First-principles data

[r2SCAN+rVV10] NF3 adsorbed on a free monolayer of h-BN, coverage 0.74 per nm², intact: shortest nonbonded distance from adsorbate F to surface B = 3.13 Å, largest change in F-N bond length on adsorption = 0.002 Å